Simulation summary

bilayer α-In2Se3-type Al2Se3 with neither fourfold side at the interface, sliding from AbBcA BaCcB to AbBcA CbAaC stacking, sites lettered from the bottom, anions in capitals; r2SCAN+rVV10 (remark: not checked against measurements); line energy of a shear domain wall in the Frenkel-Kontorova model 0.748 eV/nm; tensile domain-wall energy per unit length in the FK model 1.279 eV/nm; Frenkel–Kontorova soliton width for a tensile wall 8.36 nm